Simulation summary

| compound | space group | case | functional | Bader charge of the Pd atom (defect charge +4) [e] | Bader charge of the Pd atom (defect charge +3) [e] | Bader charge of the Pd atom (defect charge +2) [e] | Bader charge of the Pd atom (defect charge +1) [e] | Bader charge of the Pd atom (defect charge 0) [e] | Bader charge of the Pd atom (defect charge -2) [e] |
|---|---|---|---|---|---|---|---|---|---|
| wurtzite BeO | P6_3mc, hexagonal | palladium interstitial defect | r2SCAN | 1.42 | 1.13 | 0.81 | 0.39 | -0.23 | -1.59 |